Calculated properties

1. Ag2AlBS4 (I-4): PBEsol elastic constant C13 75.53 GPa, elastic constant C33 107.0 GPa, elastic constant C44 23.07 GPa, Poisson's ratio (Hill average) 0.376, longitudinal speed of sound in a polycrystal 5.237 km/s, transverse speed of sound in a polycrystal 2.337 km/s
2. Ir₂RhZn (I4̄m2): PBEsol elastic constant C13 227.0 GPa, elastic constant C33 423.1 GPa, elastic constant C44 169.3 GPa, Drude plasma energy (mean over directions) 4.809 eV, Drude plasma energy (in the basal plane) 5.200 eV, Drude plasma energy (along c) 3.912 eV
3. KLaSe₂ (P6₃/mmc): PBEsol elastic constant C13 19.31 GPa, elastic constant C33 51.62 GPa, elastic constant C44 17.60 GPa, Poisson's ratio (Hill average) 0.259, longitudinal speed of sound in a polycrystal 3.682 km/s, transverse speed of sound in a polycrystal 2.099 km/s
4. ZrIn₂Zn (I4/mmm): HSE06 elastic constant C13 49.34 GPa, elastic constant C33 158.6 GPa, elastic constant C44 57.30 GPa, Poisson's ratio (Hill average) 0.236, longitudinal speed of sound in a polycrystal 4.588 km/s, transverse speed of sound in a polycrystal 2.697 km/s
5. NaLiSn2Br6 (R3): r2SCAN elastic constant C13 5.31 GPa, elastic constant C33 13.04 GPa, elastic constant C44 4.87 GPa, Poisson's ratio (Hill average) 0.307, longitudinal speed of sound in a polycrystal 1.986 km/s, transverse speed of sound in a polycrystal 1.047 km/s
6. ordered Mg₀.₂Cd₀.₈S₀.₄Se₀.₆ (R3m): PBEsol elastic constant C13 38.32 GPa, elastic constant C33 86.61 GPa, elastic constant C44 13.87 GPa, Poisson's ratio (Hill average) 0.364, longitudinal speed of sound in a polycrystal 3.933 km/s, transverse speed of sound in a polycrystal 1.816 km/s
7. YRhH₆ (R3̄m): PBEsol elastic constant C13 48.25 GPa, elastic constant C33 130.0 GPa, elastic constant C44 42.86 GPa, Poisson's ratio (Hill average) 0.248, longitudinal speed of sound in a polycrystal 5.396 km/s, transverse speed of sound in a polycrystal 3.124 km/s
8. KGaS₂ (I4/mcm): PBEsol elastic constant C13 9.41 GPa, elastic constant C33 112.2 GPa, elastic constant C44 14.92 GPa, Poisson's ratio (Hill average) 0.239, longitudinal speed of sound in a polycrystal 4.177 km/s, transverse speed of sound in a polycrystal 2.445 km/s
9. MgRh2Al (P4/mmm): PBEsol elastic constant C13 112.2 GPa, elastic constant C33 292.9 GPa, elastic constant C44 103.1 GPa, Poisson's ratio (Hill average) 0.261, longitudinal speed of sound in a polycrystal 6.236 km/s, transverse speed of sound in a polycrystal 3.547 km/s
10. CsAgTe (P-6m2): PBEsol elastic constant C13 9.97 GPa, elastic constant C33 32.04 GPa, elastic constant C44 10.93 GPa, Poisson's ratio (Hill average) 0.271, longitudinal speed of sound in a polycrystal 2.863 km/s, transverse speed of sound in a polycrystal 1.605 km/s
11. BaIrNiCu (R3m): PBEsol elastic constant C13 23.91 GPa, elastic constant C33 129.7 GPa, elastic constant C44 10.19 GPa, Drude plasma energy (mean over directions) 2.931 eV, Drude plasma energy (in the basal plane) 3.425 eV, Drude plasma energy (along c) 1.520 eV
12. Hf₂TiAg (P4/mmm): PBEsol elastic constant C13 108.1 GPa, elastic constant C33 158.8 GPa, elastic constant C44 76.65 GPa, Drude plasma energy (mean over directions) 3.337 eV, Drude plasma energy (in the basal plane) 3.688 eV, Drude plasma energy (along c) 2.494 eV
13. W₂IrCo (P4/mmm): HSEsol elastic constant C13 224.4 GPa, elastic constant C33 610.4 GPa, elastic constant C44 225.1 GPa, Poisson's ratio (Hill average) 0.270, longitudinal speed of sound in a polycrystal 5.709 km/s, transverse speed of sound in a polycrystal 3.206 km/s
14. Li₂CdGeBr₆ (R3): PBEsol elastic constant C13 21.23 GPa, elastic constant C33 46.20 GPa, elastic constant C44 13.17 GPa, Poisson's ratio (Hill average) 0.316, longitudinal speed of sound in a polycrystal 3.164 km/s, transverse speed of sound in a polycrystal 1.640 km/s
15. HfTiNbGe (P4mm): HSE06 elastic constant C13 97.93 GPa, elastic constant C33 218.4 GPa, elastic constant C44 73.74 GPa, Poisson's ratio (Hill average) 0.341, longitudinal speed of sound in a polycrystal 4.736 km/s, transverse speed of sound in a polycrystal 2.325 km/s
16. BaGa2Sb (P4mm): PBEsol elastic constant C13 28.43 GPa, elastic constant C33 61.40 GPa, elastic constant C44 24.16 GPa, Drude plasma energy (mean over directions) 3.020 eV, Drude plasma energy (in the basal plane) 3.620 eV, Drude plasma energy (along c) 1.073 eV
17. Ta₂Sn (I4/mmm): r2SCAN elastic constant C13 115.7 GPa, elastic constant C33 321.6 GPa, elastic constant C44 97.88 GPa, Poisson's ratio (Hill average) 0.282, longitudinal speed of sound in a polycrystal 4.610 km/s, transverse speed of sound in a polycrystal 2.539 km/s
18. TiIrRhIn (I4̄m2): PBEsol elastic constant C13 176.6 GPa, elastic constant C33 315.1 GPa, elastic constant C44 106.8 GPa, Drude plasma energy (mean over directions) 4.655 eV, Drude plasma energy (along c) 7.497 eV, resistivity times mean free path, ρλ (mean over directions) 14.99 10⁻¹⁶ Ω m²
19. SrCr₂Sb₂ (P3̄m1): HSE12s elastic constant C13 28.97 GPa, elastic constant C33 69.77 GPa, elastic constant C44 23.03 GPa, largest spin moment on one atom 4.112 μB, Poisson's ratio (Hill average) 0.303, longitudinal speed of sound in a polycrystal 3.765 km/s
20. FrLuTe2 (P63/mmc): HISS elastic constant C13 18.52 GPa, elastic constant C33 60.72 GPa, elastic constant C44 18.91 GPa, Poisson's ratio (Hill average) 0.252, longitudinal speed of sound in a polycrystal 2.808 km/s, transverse speed of sound in a polycrystal 1.617 km/s
21. Al2AsSb (R3m): PBEsol elastic constant C13 32.84 GPa, elastic constant C33 120.6 GPa, elastic constant C44 29.41 GPa, Poisson's ratio (Hill average) 0.269, Vickers hardness (empirical estimate) 5.031 GPa, longitudinal speed of sound in a polycrystal 5.124 km/s
22. GaBP₂ (R3m): rev-vdW-DF2 elastic constant C13 46.04 GPa, elastic constant C33 269.1 GPa, elastic constant C44 71.81 GPa, Poisson's ratio (Hill average) 0.202, Vickers hardness (empirical estimate) 11.84 GPa, longitudinal speed of sound in a polycrystal 7.528 km/s
23. CdIn₂SiN₄ (I4̄2m): PBEsol elastic constant C13 133.1 GPa, elastic constant C33 189.8 GPa, elastic constant C44 98.88 GPa, Poisson's ratio (Hill average) 0.311, longitudinal speed of sound in a polycrystal 6.160 km/s, transverse speed of sound in a polycrystal 3.224 km/s
24. TiNbWAl (P4mm): PBEsol elastic constant C13 123.8 GPa, elastic constant C33 230.1 GPa, elastic constant C44 81.99 GPa, Drude plasma energy (mean over directions) 2.894 eV, Drude plasma energy (in the basal plane) 3.063 eV, Drude plasma energy (along c) 2.522 eV
25. AlGeO₃ (P3̄1m): PBEsol elastic constant C13 66.08 GPa, elastic constant C33 197.1 GPa, elastic constant C44 43.71 GPa, Poisson's ratio (Hill average) 0.277, longitudinal speed of sound in a polycrystal 7.423 km/s, transverse speed of sound in a polycrystal 4.120 km/s
26. Sr2PdAg (P4/mmm): HISS elastic constant C13 19.54 GPa, elastic constant C33 53.96 GPa, elastic constant C44 13.43 GPa, Poisson's ratio (Hill average) 0.294, longitudinal speed of sound in a polycrystal 3.061 km/s, transverse speed of sound in a polycrystal 1.653 km/s
27. Na₄BaAs₂ (R3̄m): vdW-DF-cx elastic constant C13 12.37 GPa, elastic constant C33 43.62 GPa, elastic constant C44 15.01 GPa, Poisson's ratio (Hill average) 0.234, longitudinal speed of sound in a polycrystal 3.894 km/s, transverse speed of sound in a polycrystal 2.294 km/s
28. In₂SnS (R3̄m): PBEsol elastic constant C13 44.47 GPa, elastic constant C33 62.38 GPa, elastic constant C44 21.34 GPa, Poisson's ratio (Hill average) 0.411, longitudinal speed of sound in a polycrystal 3.141 km/s, transverse speed of sound in a polycrystal 1.218 km/s
29. CsIrSe₂ (P6₃/mmc): SOGGA11 elastic constant C13 15.67 GPa, elastic constant C33 50.58 GPa, elastic constant C44 17.93 GPa, Poisson's ratio (Hill average) 0.229, longitudinal speed of sound in a polycrystal 3.203 km/s, transverse speed of sound in a polycrystal 1.899 km/s
30. MgCd₂Zn₃Te₆ (P3m1): PBEsol elastic constant C13 28.42 GPa, elastic constant C33 79.11 GPa, elastic constant C44 14.16 GPa, Poisson's ratio (Hill average) 0.328, longitudinal speed of sound in a polycrystal 3.498 km/s, transverse speed of sound in a polycrystal 1.768 km/s
31. WMoGa (I4mm): HSE06 elastic constant C13 161.0 GPa, elastic constant C33 326.1 GPa, elastic constant C44 95.05 GPa, Poisson's ratio (Hill average) 0.303, longitudinal speed of sound in a polycrystal 5.363 km/s, transverse speed of sound in a polycrystal 2.849 km/s
32. KSbS₂ (P3̄m1): HSE06 elastic constant C13 23.01 GPa, elastic constant C33 79.80 GPa, elastic constant C44 20.58 GPa, Poisson's ratio (Hill average) 0.268, longitudinal speed of sound in a polycrystal 4.597 km/s, transverse speed of sound in a polycrystal 2.590 km/s